formula  space group  functional  formation energy from the elements [eV/atom]
Li5TiN3  Imm2  DFT (r2SCAN)  -0.99
PtAlSi  F-43m  DFT (PBE)  -0.73